The (100) surface of BaAgSF (P4/nmm) (12.6 Å film) was studied in HISS, where its IP equals 4.8 eV. Within HSE06, a BaSbO₂Cl(100) slab (Cmcm) (5.8 Å thick) is found to have an IP of 6.7 eV. The (110) surface of SnGe2Se2Te (Cmc21) (11.4 Å film) was studied in vdW-DF2, where its IP equals 4.8 eV. Within rev-vdW-DF2, an InGa₃BP₅(112̄0) slab (R3m) (7.6 Å thick) is found to have an IP of 5.4 eV.